vdW-DF3-opt2 run on La4Ir2I3 (No. 164) finished: net moment = 0.00 μB per atom
r2SCAN0 run on Sr2Ge3O8 (No. 12) finished: net moment = 0.00 μB per atom